We ran PBEsol on hexagonal SrIn2As2 (P6_3/mmc) (-2.4% uniaxial strain parallel to [11-20]) and found that its calculated VBM–CBM gap is 0.00 eV.